According to r²SCAN, polarite (BiPbPd2) has a number of 6s electrons per bismuth atom in filled states of 1.8, an occupied Bi 6s band centre relative to EF of -10.90 eV, a number of 6p electrons per bismuth atom in filled states of 3.0 and an occupied Bi 6p band centre relative to EF of -3.33 eV.
According to r²SCAN, La2Rh4AlGe3 (P-4m2) has a number of 3p electrons per aluminum atom in filled states of 1.9, an occupied Al 3p band centre relative to EF of -3.42 eV, a number of 4s electrons per germanium atom in filled states of 1.3, an occupied Ge 4s band centre relative to EF of -9.23 eV, a number of 4p electrons per germanium atom in filled states of 2.7 and an occupied Ge 4p band centre relative to EF of -3.45 eV.
At the r2SCAN+rVV10 level, TmDyCs2Se4 (P2/m, #10) shows a number of 5p electrons per cesium atom in filled states of 6.0, a VBM-referenced center of mass of the occupied Cs 5p partial DOS of -8.39 eV, a number of 5d electrons per dysprosium atom in filled states of 1.8, a number of 5d electrons per thulium atom in filled states of 1.8, a number of 4p electrons per selenium atom in filled states of 4.9 and a VBM-referenced center of mass of the occupied Se 4p partial DOS of -1.56 eV.
At the r²SCAN level, WTe3O12 (P2) shows a number of 5d electrons per tungsten atom in filled states of 3.0, a VBM-referenced center of mass of the occupied W 5d partial DOS of -4.06 eV, a number of 5s electrons per tellurium atom in filled states of 0.7, a VBM-referenced center of mass of the occupied Te 5s partial DOS of -9.81 eV, a number of 5p electrons per tellurium atom in filled states of 1.3 and a VBM-referenced center of mass of the occupied Te 5p partial DOS of -5.51 eV.
At the r2SCAN+rVV10 level, Mg3Rb2Cl8 (C2/m, #12) shows a number of 4p electrons per rubidium atom in filled states of 6.0, a VBM-referenced center of mass of the occupied Rb 4p partial DOS of -8.47 eV, a number of 3p electrons per chlorine atom in filled states of 5.8 and a VBM-referenced center of mass of the occupied Cl 3p partial DOS of -1.29 eV.
At the r²SCAN level, ZnSr2SbO6 (R-3, #148) shows a number of 3d electrons per zinc atom in filled states of 9.9, an occupied Zn 3d band centre relative to EF of -4.50 eV, a number of 5s electrons per antimony atom in filled states of 0.6, an occupied Sb 5s band centre relative to EF of -7.71 eV, a number of 5p electrons per antimony atom in filled states of 1.0 and an occupied Sb 5p band centre relative to EF of -4.26 eV.
According to r²SCAN, LaCu2GaSn (P4/nmm) has a number of 5d electrons per lanthanum atom in filled states of 2.3, an occupied La 5d band centre relative to EF of -2.24 eV, a number of 4f electrons per lanthanum atom in filled states of 0.2, an occupied La 4f band centre relative to EF of -1.67 eV, a number of 3d electrons per copper atom in filled states of 9.7 and an occupied Cu 3d band centre relative to EF of -3.25 eV.
At the r2SCAN+rVV10 level, CsRbB2Br8 (P-3) shows a number of 5p electrons per cesium atom in filled states of 6.0, a VBM-referenced center of mass of the occupied Cs 5p partial DOS of -6.54 eV, a number of 4p electrons per rubidium atom in filled states of 6.0, a VBM-referenced center of mass of the occupied Rb 4p partial DOS of -9.32 eV, a number of 2p electrons per boron atom in filled states of 2.2 and a number of 4p electrons per bromine atom in filled states of 5.3.
According to r²SCAN, SnTiSe2 (P63/mmc, #194) has a number of 3d electrons per titanium atom in filled states of 2.8, an occupied Ti 3d band centre relative to EF of -2.36 eV, a number of 5s electrons per tin atom in filled states of 1.8, an occupied Sn 5s band centre relative to EF of -6.52 eV, a number of 5p electrons per tin atom in filled states of 2.1 and a number of 4p electrons per selenium atom in filled states of 4.5.
According to r2SCAN+rVV10, BiAsS3 (Pnma, #62) has a number of 3p electrons per sulfur atom in filled states of 4.6 and a VBM-referenced center of mass of the occupied S 3p partial DOS of -2.91 eV.
At the r2SCAN+rVV10 level, NiBa2Sb2 (C2/m, #12) shows a number of 5p electrons per antimony atom in filled states of 4.4 and an occupied Sb 5p band centre relative to EF of -2.03 eV.
According to r²SCAN, Cr3MnAs4 (P2/m) has a number of 3d electrons per chromium atom in filled states of 4.9, an occupied Cr 3d band centre relative to EF of -2.21 eV, a number of 3d electrons per manganese atom in filled states of 5.5, an occupied Mn 3d band centre relative to EF of -3.48 eV, a number of 4s electrons per arsenic atom in filled states of 1.7 and an occupied As 4s band centre relative to EF of -11.31 eV.
According to r2SCAN+rVV10, C6H11Cl2N3O10 (P-1) has a number of 2p electrons per carbon atom in filled states of 2.7, a VBM-referenced center of mass of the occupied C 2p partial DOS of -4.80 eV, a number of 1s electrons per hydrogen atom in filled states of 0.5, a VBM-referenced center of mass of the occupied H 1s partial DOS of -6.45 eV, a number of 2p electrons per oxygen atom in filled states of 4.7 and a VBM-referenced center of mass of the occupied O 2p partial DOS of -2.73 eV.
According to r2SCAN+rVV10, Rb2LiTaSe4 (Fddd) has a number of 4p electrons per rubidium atom in filled states of 6.0, a VBM-referenced center of mass of the occupied Rb 4p partial DOS of -10.66 eV, a number of 5d electrons per tantalum atom in filled states of 3.7, a number of 4p electrons per selenium atom in filled states of 4.8 and a VBM-referenced center of mass of the occupied Se 4p partial DOS of -1.74 eV.
According to r²SCAN, AuPtRhBa6 (P-31c, #163) has a number of 5d electrons per gold atom in filled states of 9.9 and an occupied Au 5d band centre relative to EF of -4.55 eV.
At the r²SCAN level, Pd8Ge2Te (C2/m, #12) shows a number of 5s electrons per tellurium atom in filled states of 1.7, an occupied Te 5s band centre relative to EF of -12.64 eV, a number of 5p electrons per tellurium atom in filled states of 4.0 and an occupied Te 5p band centre relative to EF of -4.93 eV.